SOGGA predicts that a U2Pd2In(100) slab (space group P4/mbm) (3.7 Å film) has a near-Fermi-level density of states (DOS, window half-width ≈ 0.2 eV) of 2.662 states/eV per atom, a spin polarisation in the vicinity of the Fermi level of 43.03 % and a largest atomic spin magnetic moment of 2.285 Bohr magnetons.

DFT-LDA predicts that a SrPtZn(10-10) slab (space group P-62m) (18.8 Å film) has a near-Fermi-level density of states (DOS, window half-width ≈ 0.2 eV) of 0.292 states/eV per atom.

r2SCAN meta-GGA gives a Sc2CoSi2(100) slab (space group P4/mbm) (6.1 Å film) a near-Fermi-level density of states (DOS, window half-width ≈ 0.2 eV) of 0.921 states/eV per atom.

SG4 predicts that an Y3C2(11-20) slab (space group P-3m1) (5.4 Å film) has a near-Fermi-level density of states (DOS, window half-width ≈ 0.2 eV) of 0.769 states/eV per atom.